Computed values

When the Sn-Y pair (Sn_Hf–Y_Hf) in m-hafnium oxide (charge 0, spin 1/2, about C1 symmetry, nucleus: Hf with 7 O at 2.00 to 2.32 Å, 2.16 Å from the atom with the most spin) is calculated with PBEsol on HSE06 geometries (remark: the isotropic part lacks core polarization), the ¹⁷⁷Hf isotropic hyperfine parameter a_iso is -14.8 MHz and the ¹⁷⁷Hf anisotropic hyperfine parameter b (A∥ = a + 2b) is 1.37 MHz.